Simulation summary

Task: estimate the PBE0 result for W2SO5 in P4mm (+1.5% biaxial strain in the (110) plane, other dimensions held).
Answer: lowest Γ-point phonon frequency excluding acoustic modes (imaginary reported as negative) -108.1 1/cm

Q: What does PBEsol give for W2ZrTiN4 in P3m1?
A: The lowest Γ-point phonon frequency excluding acoustic modes (imaginary reported as negative) is 64.98 1/cm, the basal-plane resistivity due to electron-phonon scattering at 300 K is 42.16 μΩ·cm, the phonon-limited resistivity along the c axis at 300 K is 212.0 μΩ·cm, the electron-phonon coupling constant λ is 0.811 and the mean free path of electrons at 300 K is 2.569 nm.

Task: estimate the PBEsol result for GeCu2O4 in C2/c (+2.4% uniaxial strain along [100], other dimensions held).
Answer: lowest Γ-point phonon frequency excluding acoustic modes (imaginary reported as negative) 99.10 1/cm

Q: What does PET-MAD-S 1.6 (machine-learned potential) give for Ti4WPd3 in P4/mmm?
A: The lowest Γ-point phonon frequency excluding acoustic modes (imaginary reported as negative) is 64.58 1/cm.

Task: estimate the r2SCAN result for MgCdZnS3 in R3m (uniaxially strained by -1% along [11-20]).
Answer: lowest Γ-point phonon frequency excluding acoustic modes (imaginary reported as negative) 44.32 1/cm, average ε_∞ 4.819 and orientationally averaged refractive index in the long-wavelength limit 2.195

Q: What does HSE06 give for W2Al3 in P4/m?
A: The lowest Γ-point phonon frequency excluding acoustic modes (imaginary reported as negative) is 107.4 1/cm.

Task: estimate the PBEsol result for KCu2As2 in I4/mmm.
Answer: lowest Γ-point phonon frequency excluding acoustic modes (imaginary reported as negative) 28.39 1/cm, basal-plane resistivity due to electron-phonon scattering at 300 K 21.98 μΩ·cm, phonon-limited resistivity along the c axis at 300 K 17.73 μΩ·cm, electron-phonon coupling constant λ 0.330 and mean free path of electrons at 300 K 9.830 nm

Task: estimate the MACE-MPA-0 (machine-learned potential) result for MgHg3S4 in P3m1.
Answer: lowest Γ-point phonon frequency excluding acoustic modes (imaginary reported as negative) 22.16 1/cm

Task: estimate the PBEsol result for CdZn4Se4Te in Cm (lattice fixed to that of MgZn4Se4Te).
Answer: lowest Γ-point phonon frequency excluding acoustic modes (imaginary reported as negative) 43.87 1/cm

Q: What does PET-OMat-S (machine-learned potential) give for ScRuNiAl in F-43m?
A: The lowest Γ-point phonon frequency excluding acoustic modes (imaginary reported as negative) is 184.9 1/cm.

Task: estimate the PBEsol result for YLu3Zr2P6 in Amm2 ((010) biaxial strain, ε = +0.75%).
Answer: lowest Γ-point phonon frequency excluding acoustic modes (imaginary reported as negative) 79.72 1/cm

Q: What does PET-OMAD-S (machine-learned potential) give for InGa4Sb5 in Imm2?
A: The lowest Γ-point phonon frequency excluding acoustic modes (imaginary reported as negative) is 37.23 1/cm.

Q: What does PBEsol give for CuPtB2 in I-4m2 (under 4.5 GPa pressure)?
A: The lowest Γ-point phonon frequency excluding acoustic modes (imaginary reported as negative) is 107.3 1/cm.

Q: What does r2SCAN give for BaMg2SeS2 in Immm (uniaxially strained by -1.5% along [001])?
A: The lowest Γ-point phonon frequency excluding acoustic modes (imaginary reported as negative) is 53.84 1/cm, the average ε_∞ is 4.833 and the orientationally averaged refractive index in the long-wavelength limit is 2.198.

Task: estimate the PBEsol result for WMoTaC3 in P-6.
Answer: lowest Γ-point phonon frequency excluding acoustic modes (imaginary reported as negative) 159.5 1/cm

Task: estimate the PBEsol result for LiSrAs in P4/nmm.
Answer: lowest Γ-point phonon frequency excluding acoustic modes (imaginary reported as negative) 90.73 1/cm